Compound & System & Method & Remark & Result \\
\hline
RbYS$_{2}$(11$\bar{2}$0) (R$\bar{3}$m)/Sr$_{2}$ZnN$_{2}$(001) (I4/mmm) interface & - & r2SCAN+rVV10 & - & interfacial work of separation 0.75 J m⁻²; shortest interatomic distance across the interface 2.34 Å; interface dipole Δ 1.72 eV \\
ErGa3 on InP(110) & - & DFT-r2SCAN & - & interfacial energy γ 0.20 J m⁻² \\
La$_{2}$O$_{3}$(110) (Ia$\bar{3}$)/CdZnTe$_{2}$(100) (P$\bar{4}$m2) [zincblende (110)] interface & - & r2SCAN+rVV10 & - & interfacial work of separation 0.47 J m⁻²; shortest interatomic distance across the interface 1.87 Å; interface dipole Δ -1.61 eV \\
Cr$_{3}$Ga/c-BN(110) Schottky contact & - & r2SCAN with HSE06 band edges & this method failed its lab check & n-type barrier height 3.12 eV; p-type barrier height 2.67 eV \\
TiO$_{2}$(100) (P4$_{2}$/mnm)/LaP(100) (Fm$\bar{3}$m) interface & - & r2SCAN+rVV10 & - & interfacial work of separation 0.58 J m⁻²; shortest interatomic distance across the interface 2.50 Å; interface dipole Δ 1.08 eV \\
BaSe$_{3}$(100) (P$\bar{4}$2$_{1}$m)/Cs$_{2}$PtC$_{2}$(11$\bar{2}$0) (P$\bar{3}$m1) interface & - & r2SCAN+rVV10 & - & interfacial work of separation 0.49 J m⁻²; shortest interatomic distance across the interface 3.42 Å; interface dipole Δ 2.04 eV \\
a-SiO$_{2}$/largely crystalline HfO$_{2}$ with a layer of (Mg,Rb)O$_{x}$, Mg:Rb = 50:50 & - & DFT-r2SCAN & a learned potential made the glass & threshold voltage shift ΔV$_{th}$ -1.329 V; change in thickness on adding the layer 2.151 Å; energy per cation relative to the crystalline oxide -0.940 eV \\
NiSb(0001) (P6$_{3}$/mmc)/Ag$_{2}$SeO$_{4}$(001) (Fddd) interface & - & r2SCAN+rVV10 & - & shortest interatomic distance across the interface 1.75 Å; interface dipole Δ -1.53 eV \\
Ni in Co at 400 K & - & DFT-r2SCAN & - & grain boundary segregation free energy -0.137 eV; segregation energy at the most favorable site -0.188 eV; solute-induced volume change ΔV per solute atom -0.640 Å^3 \\
CuAl$_{2}$/β-Ga$_{2}$O$_{3}$(001) Schottky contact & - & r2SCAN with HSE06 band edges & this method failed its lab check & n-type barrier height -0.02 eV; p-type barrier height 4.21 eV \\
1L-SnS$_{2}$ in contact with Cu(100) & - & r2SCAN+rVV10 & the sheet didn't stay whole & unrelaxed work of separation W$_{sep}$ 4.199 J m⁻²; vertical distance between the monolayer and the surface 1.681 Å; work function Φ of the contact 4.624 eV; vacuum-level shift ΔE$_{vac}$ upon sheet adsorption 1.188 eV \\
TmTl(110) (Pm$\bar{3}$m)/La$_{2}$O$_{3}$(110) (Ia$\bar{3}$) interface & - & r2SCAN+rVV10 & - & shortest interatomic distance across the interface 2.06 Å; interface dipole Δ 2.97 eV \\
NbRuSb(110) (F$\bar{4}$3m)/InGaSb$_{2}$(100) (P$\bar{4}$m2) [zincblende (110)] heterostructure & - & r2SCAN+rVV10 with HSE06 band edges & - & valence band offset ΔE$_{v}$ (positive if lower in InGaSb$_{2}$) -0.17 eV; conduction band offset ΔE$_{c}$ (positive if lower in InGaSb$_{2}$) 0.72 eV \\
YTaO$_{4}$(11$\bar{1}$) (P2/c)/Cu$_{2}$MgSiS$_{4}$(010) (Pmn2$_{1}$) heterostructure & - & r2SCAN+rVV10 with HSE06 band edges & - & valence band offset ΔE$_{v}$ (positive if lower in Cu$_{2}$MgSiS$_{4}$) -3.23 eV; conduction band offset ΔE$_{c}$ (positive if lower in Cu$_{2}$MgSiS$_{4}$) -0.70 eV \\
PbZrO$_{3}$(001) (Pbam) (distorted by relaxation)/Al(100) (Fm$\bar{3}$m) interface & - & r2SCAN+rVV10 & carriers leaked into the film; an idealized interface; this method failed its lab check & ion-clamped inverse interfacial capacitance C$_{i}$⁻¹ -2.1 m²/F; clamped-ion EOT penalty -0.7 Å \\
AgGaS$_{2}$(110) (I$\bar{4}$2d)/ZnGeP$_{2}$(110) (I$\bar{4}$2d) interface & - & r2SCAN+rVV10 & - & interfacial work of separation 0.89 J m⁻²; shortest interatomic distance across the interface 2.11 Å; interface dipole Δ 0.07 eV \\
Pt$_{3}$Si(110) (C2/m) on BaO(100) (Fm$\bar{3}$m) & - & r2SCAN+rVV10 with HSE06 band edges & this method failed a lab check: a barrier's change between two metals on one substrate & n-type barrier height 1.49 eV; p-type barrier height 1.73 eV \\
ScSe(100) (Fm$\bar{3}$m)/MgAl$_{2}$O$_{4}$(110) (Fd$\bar{3}$m) interface & - & r2SCAN+rVV10 & - & shortest interatomic distance across the interface 2.02 Å; interface dipole Δ -0.40 eV \\
amorphous Ta0.8Si0.2O1.46N0.63 on Si & - & r2SCAN with hybrid band edges & a learned potential made the glass; this method failed its lab check & electron injection barrier 0.299 eV; hole injection barrier 2.713 eV \\
YPd$_{3}$(100) (Pm$\bar{3}$m)/CaS(100) (Fm$\bar{3}$m) interface & - & r2SCAN+rVV10 & this method failed a lab check: work of separation & interfacial work of separation 1.49 J m⁻² \\
VB(111) (Cmcm)/BaI$_{2}$(101) (Pnma) interface & - & r2SCAN+rVV10 & this method failed a lab check: work of separation & interfacial work of separation 0.67 J m⁻² \\
Ge in place of Si at the interface of Ti5Si3(10-11) on Si(001) & 1.69×10¹⁴ per cm² & DFT-HSE06 & an idealized interface; the same calculation in r2SCAN failed its lab check & Φ$_{Bn}$ 0.17 eV; Schottky barrier height for holes 0.98 eV \\
Co(0001) on TiO2-ended SrTiO3(001) (cubic perovskite structure) & - & r2SCAN+rVV10 & this method failed a lab check: a work of adhesion's change between two substrates & interfacial work of separation 1.42 J m⁻²; work of adhesion W$_{ad}$ (at most 2γ_metal) 1.42 J m⁻²; wetting angle θ 116 deg \\
LaAlO$_{3}$(110) (Pm$\bar{3}$m)/TaC(100) (Fm$\bar{3}$m) interface & - & r2SCAN+rVV10 & this method missed its lab check & bulk static dielectric constant of the film material along the film normal 29.5; ion-clamped dielectric constant of the film's bulk crystal perpendicular to the film plane 4.48 \\